Simulation summary

At the GGA-PBEsol level, polar orthorhombic (Pca21) ZrO2 with Ba on 3.12% of the cation sites and compensating vacancies on 1.56% of the O sites ((111) film at +1% biaxial strain, one quasi-random Zr31BaO63 cell) (remark: not checked against measurements) shows an orientationally averaged static dielectric constant, clamped cell of 27.8, an εzz^S (static, z along the film normal) of 27.1, a one third of the trace of the optical dielectric tensor of 5.47, an ε11^S (static, a = long axis) of 23.9, an εb at fixed strain (static) of 29.7 and a clamped static relative permittivity along the polar axis c of 29.7.

At the DFT-LDA level, the rutile polymorph of TiO2 ((100) film strained 50% of the way to the lattice of WO2, space group Pnnm, the ideal rutile cell's axes, single domain at 0 K and fixed strain) (remark: the same calculation in r2SCAN+rVV10 missed its lab check; undoped rutile TiO2 comes out much too soft) shows an average total (electronic + ionic) dielectric constant of 187, an out-of-plane static dielectric constant of 130, a static dielectric constant ε0 in the a direction of 130, a static dielectric constant along b of 214 and a static permittivity εc of 216.

According to DFT-LDA, polar orthorhombic Hf0.5Zr0.5O2 (space group Pca2₁) ((101)-oriented film at +2% biaxial strain, single Hf16Zr16O64 special quasirandom structure) (remark: not checked against measurements) has an orientationally averaged static dielectric constant, clamped cell of 25.0, an εzz^S (static, z along the film normal) of 22.5, a one third of the trace of the optical dielectric tensor of 5.33, an ε11^S (static, a = long axis) of 21.0, an εb at fixed strain (static) of 28.6 and a clamped static relative permittivity along the polar axis c of 25.3.

According to DFT-LDA, monoclinic P21/c Hf0.5Zr0.5O2 with 6.25% cation-site Ga doping and 1.56% of O sites vacant for charge compensation (-1% biaxial strain relative to the polar phase's (001) plane, lowest-energy orientation for this phase, one Hf15Zr15Ga2O63 SQS cell) (remark: not checked against measurements) has an orientationally averaged static dielectric constant, clamped cell of 18.1, a static relative permittivity perpendicular to the film plane, strain held fixed, long axis along the normal and twofold axis lying in the plane of 15.6, a one third of the trace of the optical dielectric tensor of 5.11, an ε_min^S (static, smallest principal value) of 15.2, an intermediate principal static dielectric constant at constant strain of 19.2 and a highest principal static k value at fixed strain of 20.0.

At the r²SCAN level, monoclinic P21/c ZrO2 with 6.25% cation-site Sr doping and 3.12% of O sites vacant for charge compensation (+2% biaxial strain relative to the polar phase's (111) plane, lowest-energy orientation for this phase, one Zr30Sr2O62 SQS cell) (remark: not checked against measurements) shows an orientationally averaged static dielectric constant, clamped cell of 21.5, a static κ normal to the film at fixed strain, with the long axis about 55° and the 2-fold axis about 55° off the film normal and the normal in the obtuse angle of 21.9, a one third of the trace of the optical dielectric tensor of 4.85, an ε_min^S (static, smallest principal value) of 18.3, an intermediate principal static dielectric constant at constant strain of 22.4 and a highest principal static k value at fixed strain of 24.0.

According to r²SCAN, monoclinic P21/c Hf0.75Zr0.25O2 with 6.25% cation-site La doping and 1.56% of O sites vacant for charge compensation (zero stress, one Hf23Zr7La2O63 special quasirandom structure (SQS)) has an orientationally averaged static dielectric constant, clamped cell of 19.1, an ε_min^S (static, smallest principal value) of 16.0, an intermediate principal static dielectric constant at constant strain of 20.0 and a highest principal static k value at fixed strain of 21.3.

At the r2SCAN+rVV10 level, tetragonal P42/nmc ZrO2 with Mg substituting 3.12% of the cation sites and charge-compensating vacancies on 1.56% of the O sites (zero stress, one Zr31MgO63 special quasirandom structure (SQS)) (remark: this method missed its lab check) shows an orientationally averaged static dielectric constant, clamped cell of 47.2, an ε_min^S (static, smallest principal value) of 19.2, an intermediate principal static dielectric constant at constant strain of 59.9 and a highest principal static k value at fixed strain of 62.6.

According to DFT-LDA, perovskite-phase LaLuO3 ((001) film, -1% epitaxial strain, P21/m phase, pseudocubic a ≤ b, monodomain, at constant strain and T = 0 K) (remark: not checked against measurements) has an average total (electronic + ionic) dielectric constant of 28.8, an out-of-plane static dielectric constant of 28.7, a static dielectric constant ε0 in the a direction of 24.5, a static dielectric constant along b of 33.4 and a static permittivity εc of 28.6.

At the HSE level, Sc- and Nb-codoped o-HfO2 (Pca2₁), Sc at 3.12% and Nb at 3.12% of the cation sublattice (zero stress, one Hf30ScNbO64 special quasirandom structure (SQS)) shows an orientationally averaged static dielectric constant, clamped cell of 21.4, an ε11^S (static, a = long axis) of 18.9, an εb at fixed strain (static) of 23.2 and a clamped static relative permittivity along the polar axis c of 22.2.

According to DFT-LDA, polar orthorhombic (Pca21) ZrO2 with Gd on 6.25% of the cation sites and compensating vacancies on 1.56% of the O sites ((111) film at +1% biaxial strain, one quasi-random Zr30Gd2O63 cell) (remark: not checked against measurements) has an orientationally averaged static dielectric constant, clamped cell of 29.6, an εzz^S (static, z along the film normal) of 29.1, a one third of the trace of the optical dielectric tensor of 5.41, an ε11^S (static, a = long axis) of 22.1, an εb at fixed strain (static) of 28.4 and a clamped static relative permittivity along the polar axis c of 38.3.

At the GGA-PBEsol level, tetragonal (P42/nmc) ZrO2 with La on 6.25% of the cation sites and compensating vacancies on 1.56% of the O sites (clamped to the polar phase's (111) plane at -1% biaxial strain, in its own lowest orientation, one quasi-random Zr30La2O63 cell) (remark: the same calculation in r2SCAN+rVV10 missed its lab check; functionals disagree widely) shows an orientationally averaged static dielectric constant, clamped cell of 93.8, a static relative permittivity perpendicular to the film plane, strain held fixed, 4-fold axis inclined about 55° to the normal of 136.2, an ε_min^S (static, smallest principal value) of 22.8, an intermediate principal static dielectric constant at constant strain of 54.0 and a highest principal static k value at fixed strain of 204.6.

At the GGA-PBEsol level, rutile-phase TiO2 with 1 substitutional Sn on the Ti sublattice per 8-formula-unit supercell ((110) film coherently strained to RuO2, space group Cm, ideal rutile axes with a ≤ b, single domain, constant strain, T = 0 K) (remark: the same calculation in r2SCAN+rVV10 missed its lab check; a very soft mode makes the permittivity uncertain normal to the film; functionals disagree on whether it's polar; the cell is polar, so this may be a frozen ferroelectric's response; undoped rutile TiO2 comes out much too soft) shows an average total (electronic + ionic) dielectric constant of 650, an out-of-plane static dielectric constant of 354, a static dielectric constant ε0 in the a direction of 540, a static dielectric constant along b of 540 and a static permittivity εc of 880.

According to r2SCAN+rVV10, monoclinic P21/c HfO2 with 6.25% cation-site Cr doping and 1.56% of O sites vacant for charge compensation (zero stress, one Hf30Cr2O63 special quasirandom structure (SQS)) has an orientationally averaged static dielectric constant, clamped cell of 17.1, an ε_min^S (static, smallest principal value) of 14.4, an intermediate principal static dielectric constant at constant strain of 17.6 and a highest principal static k value at fixed strain of 19.3.

According to r²SCAN, tetragonal P42/nmc ZrO2 with Y substituting 6.25% of the cation sites and charge-compensating vacancies on 1.56% of the O sites (+1% biaxial strain relative to the polar phase's (111) plane, lowest-energy orientation for this phase, one Zr30Y2O63 SQS cell) (remark: the same calculation in r2SCAN+rVV10 missed its lab check; the tetragonal cell is distorted, and is tetragonal only on average) has an orientationally averaged static dielectric constant, clamped cell of 40.2, a static relative permittivity perpendicular to the film plane, strain held fixed, 4-fold axis inclined about 55° to the normal of 32.7, an ε_min^S (static, smallest principal value) of 20.6, an intermediate principal static dielectric constant at constant strain of 40.9 and a highest principal static k value at fixed strain of 59.0.

At the GGA-PBEsol level, Sn-doped monoclinic HfO2 (P21/c) with 6.25% of cation sites substituted (-2% biaxial strain relative to the polar phase's (001) plane, lowest-energy orientation for this phase, one Hf30Sn2O64 SQS cell) (remark: not checked against measurements) shows an orientationally averaged static dielectric constant, clamped cell of 17.4, a static relative permittivity perpendicular to the film plane, strain held fixed, long axis along the normal and twofold axis lying in the plane of 15.0, a one third of the trace of the optical dielectric tensor of 4.99, an ε_min^S (static, smallest principal value) of 14.5, an intermediate principal static dielectric constant at constant strain of 18.2 and a highest principal static k value at fixed strain of 19.3.

According to GGA-PBEsol, monoclinic P21/c ZrO2 with 3.12% cation-site Mg doping and 1.56% of O sites vacant for charge compensation (-1% biaxial strain relative to the polar phase's (111) plane, lowest-energy orientation for this phase, one Zr31MgO63 SQS cell) (remark: not checked against measurements; the monoclinic phase is strongly distorted) has an orientationally averaged static dielectric constant, clamped cell of 26.1, a clamped out-of-plane static permittivity, long axis ≈55° and twofold axis ≈55° from the film normal, normal within its acute angle of 24.7, a one third of the trace of the optical dielectric tensor of 5.24, an ε_min^S (static, smallest principal value) of 18.7, an intermediate principal static dielectric constant at constant strain of 24.8 and a highest principal static k value at fixed strain of 34.8.

At the r²SCAN level, La-doped ferroelectric orthorhombic ZrO2 (Pca2_1) with 12.5% of the cations substituted, the dopants clustered on neighboring sites and charge-compensating vacancies on 3.12% of the O sites (Zr28La4O62 supercell, zero stress) (remark: the polar phase is strongly distorted) shows an orientationally averaged static dielectric constant, clamped cell of 37.6, an ε11^S (static, a = long axis) of 28.9, an εb at fixed strain (static) of 32.1 and a clamped static relative permittivity along the polar axis c of 52.0.

At the DFT-LDA level, neodymium-doped HfO2 in the polar Pca2_1 phase, Nd on 12.5% of cation sites with compensating V_O on 3.12% of O sites (zero stress, one Hf28Nd4O62 special quasirandom structure (SQS)) (remark: the polar phase is strongly distorted) shows an orientationally averaged static dielectric constant, clamped cell of 24.2, an ε11^S (static, a = long axis) of 21.1, an εb at fixed strain (static) of 25.7 and a clamped static relative permittivity along the polar axis c of 25.7.

At the DFT-LDA level, polar orthorhombic (Pca21) Hf0.5Zr0.5O2 with Ca on 3.12% of the cation sites and compensating vacancies on 1.56% of the O sites ((111) film at -3% biaxial strain, one quasi-random Zr16Hf15CaO63 cell) (remark: not checked against measurements) shows an orientationally averaged static dielectric constant, clamped cell of 23.6, an εzz^S (static, z along the film normal) of 25.0, a one third of the trace of the optical dielectric tensor of 5.28, an ε11^S (static, a = long axis) of 19.0, an εb at fixed strain (static) of 23.3 and a clamped static relative permittivity along the polar axis c of 28.4.

According to r²SCAN, Pca2₁ HfO2 with 6.25% Ti on the cation sites ((111)-oriented film at +2% biaxial strain, single Hf30Ti2O64 special quasirandom structure) (remark: not checked against measurements) has an orientationally averaged static dielectric constant, clamped cell of 26.9, an εzz^S (static, z along the film normal) of 25.0, a one third of the trace of the optical dielectric tensor of 4.79, an ε11^S (static, a = long axis) of 21.6, an εb at fixed strain (static) of 29.4 and a clamped static relative permittivity along the polar axis c of 29.7.

At the r2SCAN+rVV10 level, aluminum-doped HfO2 in the polar Pca2_1 phase, Al on 6.25% of cation sites with compensating V_O on 1.56% of O sites ((001)-oriented film at +1% biaxial strain, single Hf30Al2O63 special quasirandom structure) (remark: not checked against measurements) shows an orientationally averaged static dielectric constant, clamped cell of 23.2, an εzz^S (static, z along the film normal) of 25.4, a one third of the trace of the optical dielectric tensor of 4.62, an ε11^S (static, a = long axis) of 19.2, an εb at fixed strain (static) of 25.1 and a clamped static relative permittivity along the polar axis c of 25.4.

According to DFT-LDA, monoclinic P21/c HfO2 with 6.25% cation-site Ca doping and 3.12% of O sites vacant for charge compensation (-2% biaxial strain relative to the polar phase's (001) plane, lowest-energy orientation for this phase, one Hf30Ca2O62 SQS cell) (remark: not checked against measurements) has an orientationally averaged static dielectric constant, clamped cell of 16.2, a static relative permittivity perpendicular to the film plane, strain held fixed, long axis along the normal and twofold axis lying in the plane of 14.3, a one third of the trace of the optical dielectric tensor of 4.89, an ε_min^S (static, smallest principal value) of 14.0, an intermediate principal static dielectric constant at constant strain of 17.0 and a highest principal static k value at fixed strain of 17.6.

According to r2SCAN+rVV10, yttrium-doped HfO2 in the polar Pca2_1 phase, Y on 6.25% of cation sites with compensating V_O on 1.56% of O sites ((001)-oriented film at -2% biaxial strain, single Hf30Y2O63 special quasirandom structure) (remark: not checked against measurements) has an orientationally averaged static dielectric constant, clamped cell of 19.7, an εzz^S (static, z along the film normal) of 21.5, a one third of the trace of the optical dielectric tensor of 4.68, an ε11^S (static, a = long axis) of 17.4, an εb at fixed strain (static) of 20.4 and a clamped static relative permittivity along the polar axis c of 21.5.

At the r²SCAN level, monoclinic (P21/c) HfO2 with Gd on 12.5% of the cation sites and compensating vacancies on 3.12% of the O sites (clamped to the polar phase's (111) plane at +2% biaxial strain, in its own lowest orientation, one quasi-random Hf28Gd4O62 cell) (remark: not checked against measurements) shows an orientationally averaged static dielectric constant, clamped cell of 18.5, a static κ normal to the film at fixed strain, with the long axis about 55° and the 2-fold axis about 55° off the film normal and the normal in the obtuse angle of 19.1, a one third of the trace of the optical dielectric tensor of 4.56, an ε_min^S (static, smallest principal value) of 15.8, an intermediate principal static dielectric constant at constant strain of 19.2 and a highest principal static k value at fixed strain of 20.6.

At the HSE level, P42/nmc tetragonal HfO2 containing 12.5% lutetium and 12.5% tantalum on the metal sites (zero stress, one Hf24Lu4Ta4O64 special quasirandom structure (SQS)) (remark: the same calculation in r2SCAN+rVV10 missed its lab check; the tetragonal cell is distorted, and is tetragonal only on average) shows an orientationally averaged static dielectric constant, clamped cell of 46.1, an ε_min^S (static, smallest principal value) of 22.3, an intermediate principal static dielectric constant at constant strain of 45.2 and a highest principal static k value at fixed strain of 70.8.

According to GGA-PBEsol, Pca2₁ Hf0.5Zr0.5O2 with 6.25% Ti on the cation sites ((001)-oriented film at +3% biaxial strain, single Hf15Zr15Ti2O64 special quasirandom structure) (remark: not checked against measurements) has an orientationally averaged static dielectric constant, clamped cell of 32.0, an εzz^S (static, z along the film normal) of 32.5, a one third of the trace of the optical dielectric tensor of 5.41, an ε11^S (static, a = long axis) of 23.6, an εb at fixed strain (static) of 40.0 and a clamped static relative permittivity along the polar axis c of 32.5.

According to GGA-PBEsol, monoclinic (P21/c) HfO2 with Ba on 6.25% of the cation sites and Mo on 6.25% of the cation sites (stress-free, one quasi-random Hf28Ba2Mo2O64 cell) has an orientationally averaged static dielectric constant, clamped cell of 24.0, an ε_min^S (static, smallest principal value) of 19.2, an intermediate principal static dielectric constant at constant strain of 24.6 and a highest principal static k value at fixed strain of 28.2.

At the DFT-LDA level, monoclinic P21/c ZrO2 with 6.25% cation-site Ba doping and 3.12% of O sites vacant for charge compensation (+2% biaxial strain relative to the polar phase's (111) plane, lowest-energy orientation for this phase, one Zr30Ba2O62 SQS cell) (remark: not checked against measurements) shows an orientationally averaged static dielectric constant, clamped cell of 20.9, a static κ normal to the film at fixed strain, with the long axis about 55° and the 2-fold axis about 55° off the film normal and the normal in the obtuse angle of 21.8, a one third of the trace of the optical dielectric tensor of 5.39, an ε_min^S (static, smallest principal value) of 17.9, an intermediate principal static dielectric constant at constant strain of 22.0 and a highest principal static k value at fixed strain of 22.7.

At the r2SCAN+rVV10 level, zinc-doped ZrO2 in the polar Pca2_1 phase, Zn on 9.38% of cation sites with compensating V_O on 4.69% of O sites (zero stress, one Zr29Zn3O61 special quasirandom structure (SQS)) shows an orientationally averaged static dielectric constant, clamped cell of 24.3, an ε11^S (static, a = long axis) of 21.5, an εb at fixed strain (static) of 24.5 and a clamped static relative permittivity along the polar axis c of 26.8.

At the r²SCAN level, P42/nmc-phase ZrO2 whose cation sites are 6.25% Sc and whose anion sites are 3.12% F (zero stress, one Zr30Sc2O62F2 special quasirandom structure (SQS)) (remark: the same calculation in r2SCAN+rVV10 missed its lab check) shows an orientationally averaged static dielectric constant, clamped cell of 55.5, an ε_min^S (static, smallest principal value) of 18.4, an intermediate principal static dielectric constant at constant strain of 69.7 and a highest principal static k value at fixed strain of 78.3.

At the r²SCAN level, m-phase HfO2 (P21/c) containing gadolinium at 3.12% and tantalum at 3.12% of all cations (zero stress, one Hf30GdTaO64 special quasirandom structure (SQS)) shows an orientationally averaged static dielectric constant, clamped cell of 18.0, an ε_min^S (static, smallest principal value) of 14.8, an intermediate principal static dielectric constant at constant strain of 18.7 and a highest principal static k value at fixed strain of 20.6.

At the r2SCAN+rVV10 level, t-phase (P42/nmc) HfO2 with Gd and Ti dopants on 6.25% and 3.12% of the cation sites and compensating vacancies on 1.56% of the O sublattice (zero stress, one Hf29Gd2TiO63 special quasirandom structure (SQS)) (remark: this method missed its lab check) shows an orientationally averaged static dielectric constant, clamped cell of 39.2, an ε_min^S (static, smallest principal value) of 20.8, an intermediate principal static dielectric constant at constant strain of 45.0 and a highest principal static k value at fixed strain of 51.8.